LiCrMnGe [F-43m, #216]; r2SCAN meta-GGA; formation energy from the elements -0.19 eV atom⁻¹
BiIrS [P213, #198]; r2SCAN meta-GGA; V/N 19.7 Å3/atom